Within DFT-r2SCAN, wurtzite AlN with Ca on 8.33% of the cation sites and Si on 8.33% of the cation sites ((0001) film at -2% biaxial strain, one quasi-random Al40Ca4Si4N48 cell) (remark: the same calculation in r2SCAN+rVV10 missed its lab check) is found to have a square of the thickness-mode electromechanical coupling factor k_t of 3.5 %.

wurtzite AlN with 8.33% of the anions replaced by As (stress-free, Al48N44As4 cell) was studied in DFT-PBEsol (remark: the same calculation in r2SCAN+rVV10 missed its lab check), where its square of the thickness-mode electromechanical coupling factor k_t equals 5.6 %.

Within r²SCAN+rVV10, beryllium-doped wurtzite ZnO (25% of cation sites) (stress-free, one quasi-random Zn36Be12O48 cell) (remark: not checked against measurements; functionals disagree widely) is found to have a square of the thickness-mode electromechanical coupling factor k_t of 5.6 %.

wurtzite Ga0.75Sc0.25N with O on 12.5% of the anion sites and compensating vacancies on 4.17% of the cation sites (stress-free, one quasi-random Ga34Sc12N42O6 cell) was studied in r²SCAN+rVV10 (remark: not checked against measurements), where its square of the thickness-mode electromechanical coupling factor k_t equals 8.1 %.

aluminum-doped wurtzite Ga0.75Sc0.25N (16.7% of cation sites) (stress-free, one quasi-random Ga28Sc12Al8N48 cell) was studied in DFT-PBEsol (remark: not checked against measurements), where its square of the thickness-mode electromechanical coupling factor k_t equals 8.7 %.

Within DFT-PBEsol, wurtzite Al0.75Sc0.25N with Zn on 6.25% of the cation sites and compensating vacancies on 2.08% of the N sites (stress-free, one quasi-random Al33Sc12Zn3N47 cell) (remark: the same calculation in r2SCAN+rVV10 missed its lab check) is found to have a square of the thickness-mode electromechanical coupling factor k_t of 15.9 %.

wurtzite GaN with Sr on 4.17% of the cation sites and Si on 4.17% of the cation sites (stress-free, one quasi-random Ga44Sr2Si2N48 cell) was studied in DFT (LDA) (remark: not checked against measurements), where its square of the thickness-mode electromechanical coupling factor k_t equals 1.7 %.

Within DFT-HSE06, Li and P co-doped wurtzite GaN (4.17% and 4.17% of cation sites, respectively) (stress-free, one quasi-random Ga44Li2P2N48 cell) (remark: not checked against measurements) is found to have a square of the thickness-mode electromechanical coupling factor k_t of 1.5 %.